Calculated properties

compound & space group & case & functional & mean tensile surface stress (τ$_{11}$ + τ$_{22}$)/2 [N/m] \\
\hline
U2Ir2Sn & P4/mbm & (201) surface, ending in Ir over U & r²SCAN & 1.3 \\
OsV & Pm-3m & (100) face, terminated by a half-occupied layer of V over Os & r²SCAN & 6.6 \\
Ni2AlO4 & Fd-3m & (100) surface, ending in half a plane of Al over Ni2O4 & r²SCAN & 0.7 \\
pavonite (Bi$_3$AgS$_5$) & - & (010) face, terminated by Bi3AgS5 over Bi3AgS5 & r²SCAN & 0.1 \\